At the GGA-PBE level, NbSiP in P4/nmm shows a magnetic moment of 0.00 μB per atom.
At the r2SCAN+U level, tavorite lithium iron fluorosulfate in P-1 shows a magnetic moment of 0.00 μB per atom.
At the HSEsol level, NaLiGa2Te4 in I222 shows a magnetic moment of 0.00 μB per atom.
According to r2SCAN+D4, AuXeF7 in P1 has a magnetic moment of 0.00 μB per atom.